Calculated properties

Task: estimate the r²SCAN molecular dynamics result for one impact of a neutral 25 eV Ar atom on Cl-terminated Si(111) (one Cl per surface Si atom) (normal-incidence trajectory, lateral offset 1.72 Å from Cl (2.1 Å above top) and 1.72 Å from Si (at top), T = 0 K) (remark: one trajectory, not a mean).
Answer: Ar projectile depth at deepest penetration (from the topmost host atom, positive downward) -0.58 Å, projectile–Cl d_min over the whole run 2.03 Å, projectile–Si d_min over the whole run 1.68 Å, maximum Si recoil energy in the slab 5.96 eV and maximum Cl recoil energy in the slab 4.09 eV

Task: estimate the r²SCAN molecular dynamics result for one impact of a neutral 50 eV Ar atom on monolayer graphene in vacuum (75° off normal, 0 K slab, initial line of flight 1.77 and 1.39 Å from two outermost-layer C atoms) (remark: one trajectory, not a mean).
Answer: Ar projectile depth at deepest penetration (from the topmost host atom, positive downward) -1.94 Å, projectile–C d_min over the whole run 2.07 Å and maximum C recoil energy in the slab 0.98 eV